Calculated properties

When the oxygen vacancy (V_O) close to the interface of gallium-terminated GaAs(001) with Al₂O₃ (0.1 Å into the amorphous Al2O3 from interface 2, the lower cation-terminated (001) face of GaAs against Al2O3, at a site bonded to 1 Al + 2 Ga, Fermi level at the VBM of GaAs, against O2 molecules) is calculated with HISS (remark: one site in one model; a lower structure may be missing; not checked against measurements), the defect formation energy in charge state +2 is 3.78 eV. We ran optB88-vdW//rev-vdW-DF2 on CHC adsorbed on Al/Rh-terminated RhAl(110) precovered with 15.8 Al per nm² (1.01 nm² cell) (remark: the same calculation in rev-vdW-DF2 missed its lab check on clean surfaces; the surface itself rearranges; an adsorbed state may be short-lived) and found that its E_f (vs. CH₄(g), H₂(g)) is 3.18 eV and its change in adsorption energy relative to the clean surface (positive = weaker binding) is 0.08 eV. When interstitial Cl in amorphous InGaZnO4 of low density (5.24 g/cm³) (at a site where it rests at charge -1 as a chloride ion, with Cl bonded to In at 2.60 Å, Fermi level at the conduction band minimum, against ½Cl2) is calculated with r2SCAN meta-GGA (remark: a learned potential made the glass; not checked against measurements; one site in one model), the formation energy in charge state -1 is -1.31 eV. We ran HSE06 hybrid DFT on interstitial H near the polar-face SiO₂/4H-SiC interfaces, model 3 (1.4 Å into the amorphous SiO2 from interface 1, the Si face, (0001), of 4H-SiC against SiO2, bonded to 1 C at charge +1, bonded to 1 C at charge -1, Fermi level at the VBM of 4H-SiC, against H2 molecules) (remark: one site in one model; its rebonding leaves an atom further out short of a bond; not checked against measurements) and found that its defect formation energy in charge state +1 is -1.99 eV and its defect formation energy in charge state 0 is -0.25 eV. When interstitial sodium near the Si(001)/SiO₂ interface (model 2) (0.3 Å into the amorphous SiO2 from interface 1, bonded to 5 O at charge +1, Fermi level at the VBM of Si, against bcc Na) is calculated with HISS (remark: one site in one model; a hybrid's energy for a metal is a doubtful reference; not checked against measurements), the defect formation energy in charge state +1 is -2.23 eV. When oxygen vacancy (V_O) in the vicinity of the Al₂SiO₅/GaN(0001) interface (a-Al₂SiO₅/GaN(0001) Ga-face, interface 1, 2.6 Å into the a-Al₂SiO₅, site bonded to 2 Si, EF = E_VBM(GaN), O₂ molecule reference) is calculated with HISS (remark: one site in one model; a nearby site is lower; a lower state of another sort isn't counted; not checked against measurements), the defect formation energy in charge state 0 is 6.00 eV. We ran r²SCAN+rVV10//rev-vdW-DF2 on SiH₂CH₃_ad on the Si-terminated (112) facet of tetragonal MoSi₂ in the presence of 16.9 preadsorbed silicon atoms per nm² (simulation cell of 1.24 nm² in the surface plane) (remark: the same calculation in rev-vdW-DF2 missed its lab check on clean surfaces; the surface itself rearranges; the layer rearranges into a lower form than its reference) and found that its formation energy referenced to gas-phase CH₄, SiH₄ and H₂ is -0.82 eV and its change in adsorption energy relative to the clean surface (positive = weaker binding) is -0.15 eV. We ran optB88-vdW//rev-vdW-DF2 on a CH₃CH(CH₃)O surface species on C54-TiSi₂(131) with Si and Ti in the outermost layer (axis lengths a < b < c) (remark: the same calculation in rev-vdW-DF2 missed its lab check) and found that its formation energy referenced to gas-phase CH₄, H₂O and H₂ is 0.01 eV. We ran HISS on an O interstitial near the Al₂O₃/GaN(0001) interface (0.0 Å into the GaN from interface 2, the N face, (000-1), of GaN against Al2O3, bonded to 3 Ga at charge +2, bonded to 3 Al at charge -2, Fermi level at the VBM of GaN, against O2 molecules) (remark: one site in one model; includes a wider rearrangement of the stack; the defect moves or rebonds away from this site; its depth differs with its charge; not checked against measurements) and found that its defect formation energy in charge state +2 is -2.98 eV and its defect formation energy in charge state +1 is -0.87 eV. When Al/Ru-terminated RuAl(110) with adsorbed CCHCHCHCHC is calculated with rev-vdW-DF2 (remark: this method missed its lab check), the E_f (vs. CH₄(g), H₂(g)) is 5.82 eV. When Ni on Si's site near the interface of pseudomorphic Si0.75Ge0.25 on Si(001) (1.9 Å into the Si from interface 1, at a site bonded to 4 Si, Fermi level at the VBM of Si0.75Ge0.25, against fcc Ni and Si) is calculated with HSE06 hybrid DFT (remark: one site in one model; a hybrid's energy for a metal is a doubtful reference; not checked against measurements), the defect formation energy in charge state +2 is 2.42 eV, the defect formation energy in charge state +1 is 2.08 eV, the defect formation energy in charge state 0 is 1.91 eV, the defect formation energy in charge state -1 is 2.30 eV and the defect formation energy in charge state -2 is 3.06 eV. We ran r²SCAN+rVV10//rev-vdW-DF2 on cyclo[C(CH3)(NCH3)N(CH3)SiH] adsorbed on Ni(111) (remark: the same calculation in rev-vdW-DF2 missed its lab check; some starts fell apart, so it may be short-lived) and found that its energy of formation from CH₄(g), NH₃(g), SiH₄(g) and H₂(g) is 3.16 eV. When CF3CO adsorbed on Ir(100) is calculated with RPBE//rev-vdW-DF2 (remark: the same calculation in rev-vdW-DF2 missed its lab check), the energy of formation from H₂O(g), CH₄(g), HF(g) and H₂(g) is 4.68 eV. When a Si vacancy near the interface of HfO2 on Si(001) (1.7 Å into the Si from interface 1, the upper (001) face of Si against HfO2, at a site bonded to 4 Si, Fermi level at the VBM of Si, against Si) is calculated with HISS (remark: one site in one model; the defect moves or rebonds away from this site; includes a wider rearrangement of the stack; not converged with the cell's size; not checked against measurements), the defect formation energy in charge state 0 is 2.69 eV. We ran optB88-vdW//rev-vdW-DF2 on CHCHCHCHCHCHO_ads on rhodium (100) (remark: the same calculation in rev-vdW-DF2 missed its lab check) and found that its formation energy referenced to gas-phase CH₄, H₂O and H₂ is 4.57 eV. When H adatom on Mo(321) precovered with 6.3 Br atoms per nm² (simulation cell of 1.11 nm² in the surface plane) is calculated with optB88-vdW//rev-vdW-DF2 (remark: the same calculation in rev-vdW-DF2 missed its lab check on clean surfaces), the formation energy referenced to gas-phase H₂ is -0.61 eV and the change in adsorption energy relative to the clean surface (positive = weaker binding) is 0.15 eV. When CH₃CNCH₂(ads) on the mixed Ni–Si termination of NiSi(010) (unit cell edges b < a < c) is calculated with rev-vdW-DF2 (remark: this method missed its lab check), the formation energy referenced to gas-phase CH₄, NH₃ and H₂ is 2.32 eV. We ran DD-PBE0 on chlorine interstitial (Cl_i) in a-In-Ga-Zn-O with In:Ga:Zn = 1:4:1 (at a site where it rests at charge -1 as a chloride ion, with Cl bonded to Zn at 2.50 Å, In at 2.60 Å, Zn at 2.66 Å, Fermi level at the conduction band minimum, against ½Cl2) (remark: a learned potential made the glass; not checked against measurements; one site in one model) and found that its formation energy in charge state -1 is -1.62 eV. When interstitial fluorine in amorphous gallium zinc oxide (Ga:Zn = 5:1) (averaged across sites, EF at the CBM, relative to half the F₂ energy) is calculated with r2SCAN meta-GGA (remark: a learned potential made the glass; not checked against measurements), the formation energy in charge state -1 is -3.61 eV. We ran RPBE//rev-vdW-DF2 on CHCHC adsorbed on Ru/Si-terminated CsCl-type RuSi(110) precovered with 14.4 Si per nm² (0.97 nm² cell) (remark: the same calculation in rev-vdW-DF2 missed its lab check on clean surfaces) and found that its E_f (vs. CH₄(g), H₂(g)) is 4.62 eV and its change in adsorption energy relative to the clean surface (positive = weaker binding) is -0.31 eV. When atomic H adsorbed on Si-terminated CoSi2(111) precovered with 3.4 acac per nm² (1.49 nm² cell, acac: acetylacetonate) is calculated with optB88-vdW//rev-vdW-DF2 (remark: the same calculation in rev-vdW-DF2 missed its lab check on clean surfaces; the surface itself rearranges; the layer rearranges into a lower form than its reference), the formation energy referenced to gas-phase H₂ is -0.20 eV. When NH₂NH on Ru(101̄5) with 0.6 p-cymene nm⁻² preadsorbed (1.69 nm² cell, cymene: p-cymene) is calculated with RPBE//rev-vdW-DF2 (remark: the same calculation in rev-vdW-DF2 missed its lab check on clean surfaces; the search may have missed a lower arrangement of the layer), the E_f (vs. NH₃(g), H₂(g)) is 1.43 eV. When interstitial H near the interface of SiO2 on the polar faces of GaN (1.5 Å into the amorphous SiO2 from interface 1, the Ga face, (0001), of GaN against SiO2, bonded to 1 O at charge +1, bonded to 1 Ga at charge -1, Fermi level at the VBM of GaN, against H2 molecules) is calculated with r2SCAN meta-GGA (remark: one site in one model; the H stays a proton, with its electrons on the stack's own atoms; not checked against measurements), the defect formation energy in charge state 0 is 0.27 eV. We ran r2SCAN meta-GGA on interstitial chlorine in amorphous indium zinc oxide (In:Zn = 2:1) (at a site where it relaxes in charge state -1 to a chloride ion with one Cl–Zn bond of 2.51 Å and two Cl–In bonds of 2.63 and 2.71 Å, Fermi level at the CBM, relative to ½Cl₂) (remark: a learned potential made the glass; not checked against measurements; one site in one model) and found that its formation energy in charge state -1 is -0.59 eV.